Calculated properties

GeSiON₂ (#8) | DFT-HSE06 | calculated band-gap energy: 5.3 eV
ceria (CeO₂), calcium on the cerium site | the study of a defect in HSE06 (with r²SCAN's lattice and size correction) | HSE06 donor ionization energy: 2.23 eV | HSE06 defect acceptor level above the VBM: 1.33 eV | deepest defect level from the nearest band edge (HSE06): 1.33 eV